Computed values

compound & space group & system & method & remark & result \\
\hline
MoS$_2$/Al$_2$Se$_3$ heterobilayer with polar α-In$_2$Se$_3$-type Al$_2$Se$_3$ & - & 2×2/(√3×√3)R30°, strained polar layer, change when its dipole is switched from away from MoS$_2$ to toward it & optB86b-vdW & not checked against measurements; sensitive to the choice of valence shells & (E$_{final}$ − E$_{initial}$)/A 0.27 meV/Å^2 \\
amorphous SiO$_2$ surface with 4.1 OH nm⁻² & - & etch step (*O)SiF3 + HCl(g) + H2O(g) → *OH + H2O(g) + SiClF3(g) (HCl breaking the last Si-O back bond, with H2O as the proton's relay; once the site has reacted with 2 HF), initial Si site coordination: 3 F at 1.56/1.57/1.57 Å + 1 O at 1.60 Å, A$_{cell}$ = 1.45 nm² & transition-state theory on r2SCAN+rVV10 & this method missed its lab check on barriers; one patch of a glass that a learned potential made; one site of one small amorphous model; the products lie above the transition state; the surface is metastable, as it has a lower form & common logarithm of the elementary-step rate constant in s⁻¹ at 25 °C, referenced to the adsorbed state -5.4; common logarithm of the elementary-step rate constant in s⁻¹ at 250 °C, referenced to the adsorbed state 2.0; common logarithm of the elementary-step rate constant in s⁻¹ at 600 °C, referenced to the adsorbed state 5.9 \\
zinc-blende InP & F$\bar{4}$3m, cubic & $\mathrm{In_{P}}$ defect, μ$_{tot}$(q = +4) = 0 μB, μ$_{tot}$(q = +3) = 1 μB & HISS + one-dimensional multiphonon theory with HSE06 coupling & one charge is never the lowest (negative U); the carrier changes its orbital on the way; from an extrapolated curve; other routes probably dominate; such values missed their lab check badly, and real capture can be far faster & σ$_n$ (direct multiphonon, 300 K, q = +4) 1.1e-21 cm² \\
β-Si$_3$N$_4$ (0001) facet functionalized with NH$_2$ at 6.0/nm² and NH at 6.0/nm² & - & C atom (in a molecule with no bond to the surface; bonded to 3 H and C; one of 9 alike) of intact adsorbed Ta(NtBu)(NEt2)3, 0.67 nm⁻² coverage & r2SCAN on r2SCAN+rVV10 geometries & - & net Bader charge of the carbon atom in the ground state 0.06 e; Bader charge on C in the core-hole state, including the charge of the hole -1.09 e; extra electrons in the adsorbate's Bader volumes with the core hole relative to the ground state (overestimate of charge transfer) 0.06; initial-state ΔBE(C 1s) range across like atoms (max − min) 0.36 eV \\
TiSi$_2$O$_6$ with an amorphous structure & - & one He atom, at one cell's bottleneck, in a ring of 3 Ti, 3 Si and 6 O atoms, centred 2.24 Å from the nearest atom of the undisturbed glass, closest contact He to O 2.38 Å & r2SCAN+rVV10 & a learned potential made the glass & hopping distance for the barrier crossing 6.4 angstrom; largest shift in position of a glass atom from before to after the hop 0.0 angstrom; diffusion barrier of that individual hop from its less stable site, with coarser settings 0.30 eV; ΔE‡ for that one hop from the deeper to the shallower site (coarser settings) 0.31 eV \\
clean Ru(0001) & - & ordered monolayer of the sulfonic acid C10H5F17O3S (R-SO3H → RSO3* + ½ H2, R = 1H,1H,2H,2H-perfluorodecyl) & optB88-vdW on rev-vdW-DF2 geometries & not checked against measurements; a small difference, which magnifies errors & incremental reaction energy per added molecule (2.27 → 2.65 nm⁻², negative if exothermic) -4.4 eV; incremental reaction energy per added molecule (2.65 → 3.17 nm⁻², negative if exothermic) -3.5 eV \\
amorphous In-Ga-Zn oxide (In:Ga:Zn = 1:4:1) & - & Ga atom (bonded to 4 O; 3.79 Å from the defect) at an O vacancy (charge 0; the missing O was bonded to 1 Ga and 2 Zn; nearest metals Zn at 1.5 Å, Ga at 1.7 Å, Zn at 1.9 Å, Ga at 3.2 Å and In at 3.6 Å) & DFT (r2SCAN) & not checked against measurements; a learned potential made the glass; includes a lasting rearrangement of the glass; with the core hole its sign may differ & initial-state Ga 1s core-level shift (CLS) from the mean Ga binding energy in the defect-free film 0.04 eV; Ga 1s binding energy shift without final-state effects, relative to the same atom in the absence of the defect 0.09 eV \\
H transfer to the surface, SiHOC(CH$_3$)(CHC(CH$_3$)(O))* → SiOC(CH$_3$)(CHC(CH$_3$)(O))* + H*, on Rh(100) & - & - & rev-vdW-DF2 & not checked against measurements & energy change of the surface reaction, each species adsorbed on its own -0.41 eV \\
bare Al(111) & - & Si atom (bonded to H and 3 Cl, and to Al of the surface) of intact adsorbed SiHCl3, coverage 0.91 per nm² & RPBE ΔSCF on r2SCAN+rVV10 geometries & not checked against measurements; partly dissociated, with a bond stretched by over 18%; at best metastable, as a reacted form is lower & ΔBE(Si 2p3/2) vs. Si bonded to H and 3 Cl in SiHCl$_3$(g) (adsorbate-free surface work function added) -4.46 eV \\
monoclinic ZrO$_2$ & - & ($\mathrm{C_{O}}$ + $\mathrm{Mg_{Zr}}$) complex, charge +1, spin 1/2, on the O site with 3 Zr at a mean 2.09 Å, about C1 symmetry, nucleus: Zr with 7 O at 2.10 to 2.20 Å, 3.36 Å from the atom with the most spin & hybrid DFT (HSE06) & this charge is never the stable one; the isotropic part is numerically unsure by about 3 MHz; the isotropic part lacks core polarization & ⁹¹Zr Fermi contact term A$_{iso}$ -9.23 MHz \\
reaction Ir(MeCp)(chd)* → Ir(MeCp)* + chd* on Ir(211) precovered with 5.5 H per nm² & - & 1.82 nm² cell, chd: 1,3-cyclohexadiene & harmonic transition-state theory on RPBE//rev-vdW-DF2 & an adsorbate's ring lies on the surface, and has nearly left its metal; may be too fast, as any rise to the separated fragments isn't counted & base-10 logarithm of the forward reaction rate constant in s⁻¹ at 200 °C 8.5; base-10 logarithm of the forward reaction rate constant in s⁻¹ at 300 °C 9.2; base-10 logarithm of the forward reaction rate constant in s⁻¹ at 400 °C 9.8 \\
zinc-blende GaP & - & $\mathrm{Pt_{Ga}}$ defect, charge -2, spin 1/2, about Cs symmetry, nucleus: P with 1 Pt at 2.32 Å and 3 Ga at 2.33 to 2.34 Å, 2.32 Å from the atom with the most spin & hybrid DFT (HSE06) & - & spin density integrated over the atom's Voronoi cell 0.189 electrons; s-orbital spin population in the atom's PAW sphere 0.021 electrons; PAW-sphere p spin population of the atom 0.086 electrons; d contribution to the site's PAW-sphere spin magnetisation 0.002 electrons \\
O diffusion along the coincidence interface of Ir(111) with N-terminated wurtzite AlN(000-1) & - & matched at 4:3 surface cells, rotated by 30°, AlN strained by 1% and 1% & DFT (r2SCAN) & this method missed its lab check; an idealized interface; metastable, as the host can rebuild around the defect & O interstitial migration barrier along [$\bar{1}$01] 0.98 eV; O interstitial migration barrier along [1$\bar{2}$1] 0.98 eV \\
non-polar Pbcn phase of HfO$_2$ with 6.25% of the cations replaced by Y and 6.25% by Nb & - & epitaxial constraint: polar phase (001), biaxial strain -2%, orientation of lowest energy for this phase, 1 SQS, Hf$_{28}$Y$_2$Nb$_2$O$_{64}$ & DFT (r2SCAN) & not checked against measurements & energy referenced to the polar Pca21 film -15.5 meV per formula unit \\
amorphous InZnO_x (In/Zn = 1/1) & - & O atom (bonded to 2 In and 2 Zn; 2.96 Å from the defect) at an O vacancy with one H 2.3 Å away (charge -1; as H on metal; the missing O was bonded to 1 In and 3 Zn; the metals nearest to the vacant site are In at 1.9 Å, Zn at 2.0 Å, Zn at 2.2 Å, Zn at 2.2 Å and In at 3.0 Å) & DFT (r2SCAN) & such values missed their lab check; a learned potential made the glass; it may ionize in a larger cell; metals trap two of the electrons, and in HSE06 such forms are almost never as stable as charge +1 & ¹⁷O NMR quadrupolar coupling parameter C_Q 2.95 MHz; asymmetry η$_Q$ of the quadrupole coupling tensor 0.79 \\
SnF4(001) & - & reaction Sn* + 4 F* + 4 CH3OH(g) → Sn vacancy + Sn(OCH3)4(g) + 4 HF(g) at a top Sn atom (originally bonded to 6 F), 1.65 nm² cell & rev-vdW-DF2//r2SCAN+rVV10 & r2SCAN+rVV10 missed its lab check on which materials etch & overall reaction energy, normalized per atom removed 4.38 eV \\
a 3-atom Cu cluster on bare NiSi(010), in the setting Pnma, whose b is the shortest axis & - & lowest form found, including any reaction with the surface & RPBE & the same calculation in r2SCAN+rVV10 missed its lab check; may include a change of the surface itself; it reacts with the surface, and a lower structure may well be missing; the thin slab distorts; the surface is metastable, as it has a lower form & cluster binding energy per atom vs. separated adatoms on the surface (positive = bound) -0.09 eV \\
cubic hafnium nitride HfN & Fm$\bar{3}$m, cubic & isolated [100] nanowire with a diameter of 1.02 nm, made, 32 atoms/cell, cell formula Hf$_{16}$N$_{16}$ & RPBE on rescaled r2SCAN geometries & - & electronic density of states at the Fermi energy, N(E$_F$) 0.703 states/(eV atom) \\
AlN(10-10), with one OH on each top Al and one H on each top N & - & band of the N-H stretch of weakly hydrogen-bonded NH bonded to three Al (the higher in wavenumber of 2 such; one mode per cell) at the reacting site after the step O-H* + MoO2Cl2 → O-MoO2Cl* + HCl, 0.9 nm² cell & r2SCAN+rVV10 & the product may have lower forms & wave number (harmonic) 3384 1/cm; harmonic frequency with H replaced by D 2469 1/cm \\
Pt(MeCp)Me3 adsorbed on θ-TaN(0001), with a full layer of NH in the places of the next N & - & coverage 1.12 per nm², intact & r2SCAN+rVV10 & an idealized termination & adsorption-induced deformation energy of the surface 0.02 eV; adsorbate deformation energy 0.00 eV; adsorbate-surface interaction energy relative to the deformed fragments -0.74 eV; ΔE$_c$,nl on adsorption (nonlocal dispersion term) -0.59 eV \\
amorphous indium gallium zinc oxide with an atomic ratio of In:Ga:Zn = 1:3:2 & - & O atom (bonded to 1 In and 2 Ga; 3.93 Å from the defect) at an O vacancy (charge 0; the missing O was bonded to 1 In, 2 Ga and 1 Zn; nearest metals In at 1.6 Å, Ga at 2.0 Å, Zn at 2.1 Å, Ga at 2.2 Å and Zn at 3.6 Å) & DFT (r2SCAN) & such values missed their lab check; a learned potential made the glass & ¹⁷O NMR quadrupolar coupling parameter C_Q 5.37 MHz; asymmetry η$_Q$ of the quadrupole coupling tensor 0.11 \\
bare Ti(0001) & - & surface Ti atom (bonded to H and 9 Ti, and to O of the adsorbate; level with the adsorbate-free surface's top heavy atom) beside reacted MeOH (split into CH3O (on Ti) and H (on Ti)), coverage 0.84 per nm² & PBEsol ΔSCF on r2SCAN+rVV10 geometries & its lab check passed, but had no case like this; other products may be lower & binding energy of the Ti 2p3/2 photoemission line (zero at the Fermi level, calibrated using one measured line) 453.84 eV; Ti 2p3/2 relative binding energy (substrate line set to zero) 0.11 eV \\
4H-SiC & P63mc & Ti on Si's site next to interstitial H, 4H polytype, charge +1, on the Si site with 4 C at 1.88 to 1.89 Å, atom: Ti with 1 H at 1.88 Å, 4 C at 1.96 to 2.15 Å and 3 Si at 2.56 to 2.57 Å, part of the defect & DFT (r2SCAN) & - & net Bader charge on Ti in the ground state 1.68 e \\
hydroxylated ($\bar{1}$11) face of monoclinic-phase HfO$_2$ with singly coordinated OH at 2.3 nm⁻² and bridging OH at 2.3 nm⁻² & - & band of the antisymmetric deformation of CH3 bonded to Al and Hf (the higher in wavenumber of 2 such; one mode per cell) at the reacting site after the step O-H* + AlMe3 → O-AlMe2* + CH4, cell area 1.3 nm² & rev-vdW-DF2 & such values missed their lab check in r2SCAN+rVV10; the product may have lower forms & wave number (harmonic) 1415 1/cm \\